{"compound": "Mg4Au3In", "space_group": "P4/mmm", "method": "PET-OMat-S (machine-learned potential)", "V/N [Å³ per atom]": 19}
{"compound": "Ca3GeO5", "space_group": "P-43m, cubic", "system": "-0.5% equibiaxial strain in (001)", "method": "vdW-DF2", "V/N [Å³ per atom]": 15}
{"compound": "Y2Zn2Cu", "space_group": "C2/m, monoclinic", "method": "DFT-HSE06", "calculated electronic band gap [eV]": 0.0}
{"compound": "NaAlAsH", "space_group": "P63mc", "method": "DFT-PBEsol", "elastic stiffness coefficient c33 [GPa]": 41.36, "elastic stiffness coefficient c44 [GPa]": 20.22, "ν_H": 0.224, "speed of sound (longitudinal, polycrystalline) [km s⁻¹]": 4.998, "speed of sound (shear waves, polycrystal) [km s⁻¹]": 2.980, "Debye temperature from elastic wave velocities [K]": 371.4}
{"compound": "Ti2Mn2Ir2AlGe", "space_group": "P-4m2", "method": "SCAN+rVV10", "electronic density of states near the Fermi level (within about 0.2 eV) [states/eV per atom]": 0.502, "spin polarization around the Fermi energy [%]": -83.01, "maximum site-projected spin moment [μ_B]": 0.551}
{"compound": "C6H10F6N2Si", "space_group": "P2/c", "system": "at 2 GPa", "method": "r²SCAN+D3(BJ)", "remark": "doubtful", "hole eff. mass (directional harmonic avg.) [m_0]": 4.434}
{"compound": "CH6BF4N3", "space_group": "R3m, rhombohedral", "system": "under an applied pressure of 2 GPa", "method": "r²SCAN+D3(BJ)", "remark": "without LO-TO splitting", "top zone-centre optical mode [cm^-1]": 3646}
{"compound": "InAu2Al2P5", "space_group": "C222_1, orthorhombic", "method": "DFT-HSE06", "calculated electronic band gap [eV]": 0.0}